trigonal LiBaGaF6 (space group No. 149) / PBEsol / theoretical maximum bandgap in the neighbourhood of the Fermi energy: 6.074 eV / theoretical electronic gap between occupied and empty levels: 6.074 eV
wurtzite AlN (space group P63mc), neutral N interstitial, 48-atom cell, N-rich / MACE-MPA-0 (machine-learned potential) / defect formation enthalpy ΔHf: 3.80 eV